Computed values

Cu (No. 225), atomic nitrogen adsorbed on the (111) surface, unreconstructed vicinal (557) surface with A-type steps (close-packed, square microfacet), terrace width 12.4 Å, one N per 7.6 Å of step length, N in the hcp hollow site at the terrace center, bound to 3 terrace Cu atoms / DFT-PBEsol / height above the unrelaxed terrace 1.04 Å / shortest N-Cu distance 1.82 Å